Computed values

Crystal & Space group & Theory & Remark & Result \\
\hline
BC$_{20}$BrF$_{14}$ & P$\bar{1}$ & r2SCAN+rVV10 & - & avg. Bader vol. (B) 3.2 Å3; avg. Bader vol. (C) 8.8 Å3; avg. Bader vol. (Br) 36.1 Å3; avg. Bader vol. (F) 15.2 Å3 \\
CuAu7Al2 & I4/mmm & DFT (r2SCAN) & - & elastic constant C$_{11}$ 158 GPa; elastic constant C$_{12}$ 103 GPa; elastic constant C$_{13}$ 126 GPa; elastic constant C$_{33}$ 136 GPa; elastic constant C$_{44}$ 43.2 GPa; elastic constant C$_{66}$ 8.8 GPa \\
Dy3Ni13B2 & P6/mmm & DFT (r2SCAN) & 4f moments left out & logarithmic volume derivative of the magnetic moment 1.86; bulk modulus under hydrostatic loading 172 GPa \\
RbCaCoH$_{6}$ & F$\bar{4}$3m & hybrid DFT (HSE06) & - & calculated band gap E$_{g}$ 4.28 eV \\
GaZrS & P4/nmm & DFT (r2SCAN) & - & avg. Bader charge (Ga) -0.51 e; avg. Bader charge (Zr) 1.77 e; avg. Bader charge (S) -1.25 e \\
Ca$_{3}$Ce$_{2}$ZrP$_{6}$ & C2/m & DFT (r2SCAN) & - & Zr–P nearest-neighbor distance 2.71 Å; Ce–P nearest-neighbor distance 2.82 Å; Ca–P nearest-neighbor distance 2.92 Å \\
KSb$_{2}$O$_{4}$(PO$_{4}$) & C2/c & r2SCAN shifted to the HSE06 gap & - & zero-frequency electronic refractive index 1.72; high-frequency relative permittivity 2.95; refractive index at 589 nm 1.74; Δn(λ → ∞) 0.011; refractive-index anisotropy at 589 nm 0.012; ν$_{d}$ 48 \\
Y8CN3S4 & R-3m & DFT (r2SCAN) & - & maximum ρλ over the transport axes 24.4 ×10⁻¹⁶ Ω m² \\
Tl4Ru2OCl10 & I4/mmm & r2SCAN+rVV10 & - & avg. Bader charge (Tl) 0.78 e; avg. Bader charge (Ru) 1.51 e; avg. Bader charge (O) -0.81 e; avg. Bader charge (Cl) -0.53 e \\
LaYZr2 & P4mm & DFT (r2SCAN) & - & mean atomic volume 29.4 A^3/atom \\
Dy$_{5}$Ge$_{3}$C & P6$_{3}$/mcm & DFT (r2SCAN) & - & avg. Bader charge (Dy) 1.53 e; avg. Bader charge (Ge) -1.88 e; avg. Bader charge (C) -2.03 e \\
La$_{4}$Ni$_{2}$Sn$_{5}$ & C2/m & DFT (r2SCAN) & - & formation energy from the elements -0.78 eV/atom \\
USc$_2$K$_2$Te$_6$ & C2/m & r2SCAN+rVV10 & - & Sc–Te nearest-neighbor distance 2.94 Å; U–Te nearest-neighbor distance 3.05 Å; K–Te nearest-neighbor distance 3.46 Å \\
Mg$_{3}$RhPt$_{2}$ & P$\bar{3}$m1 & DFT (r2SCAN) & - & N(E$_{F}$) 0.17 per eV per atom \\
C15H14FNO4 & Pc & r2SCAN+rVV10 & - & avg. Bader vol. (C) 8.7 Å3; avg. Bader vol. (H) 6.2 Å3; avg. Bader vol. (O) 17.2 Å3; avg. Bader vol. (N) 10.8 Å3; avg. Bader vol. (F) 14.0 Å3 \\
Li$_{2}$V(CO$_{3}$)$_{2}$ & P2$_{1}$/c & r2SCAN+U & - & mean atomic volume 10.2 A^3/atom \\
scandium chromite & P2$_{1}$3 & r2SCAN+U & - & B/G ratio 2.01; speed of sound (longitudinal) 8.69 km s⁻¹; shear sound velocity 4.75 km s⁻¹; average elastic wave velocity v$_{m}$ 5.30 km s⁻¹; T$_{Debye}$ 714 K; glass limit of κ$_{lat}$ 2.1 W/mK \\
Bi$_{2}$ZnVO$_{6}$ & P4mm & r2SCAN+U & - & magnitude of the Zn quadrupole coupling constant 20.4 MHz; highest nuclear quadrupole resonance frequency of zinc 6.12 MHz; zz component of the V electric-field-gradient tensor in its principal axis system 9.27 ×10²¹ V/m²; electric field gradient asymmetry η at the vanadium nucleus 0.00; magnitude of the V quadrupole coupling constant 11.7 MHz; highest nuclear quadrupole resonance frequency of vanadium 2.50 MHz \\
YTiFe4 & F-43m & DFT (r2SCAN) & - & formation energy from the elements -0.08 eV/atom \\
CaTiPt2Ga2 & P-3m1 & DFT (r2SCAN) & - & bulk modulus K 99 GPa \\
tin sesquiselenide & Pnma & r2SCAN+rVV10 & - & dE_g/dP -131 meV/GPa; calculated band gap volume deformation potential 3.31 eV; calculated hydrostatic deformation potential of the lowest direct gap (dE/d ln V) 2.95 eV; bulk modulus under hydrostatic loading 25.2 GPa \\
CrMnAs & P4/nmm & DFT (r2SCAN) & - & ratio of absorption cross-section to particle volume for a small sphere suspended in water at wavelengths of 400 to 700 nm 13 μm²/μm³; ratio of absorption cross-section to particle volume for a small sphere suspended in water at wavelengths of 700 to 1350 nm 4.2 μm²/μm³ \\
Y6SbSe5 & C2/m & r2SCAN+rVV10 & - & CIE L* 55; a* value 35; b* value 13; chroma C* 37 \\
Sr$_{2}$YS$_{3}$ & P$\bar{3}$m1 & DFT (r2SCAN) & - & ratio of absorption cross-section to particle volume for a small sphere suspended in water at wavelengths of 400 to 700 nm 7.1 μm²/μm³; ratio of absorption cross-section to particle volume for a small sphere suspended in water at wavelengths of 700 to 1350 nm 31 μm²/μm³ \\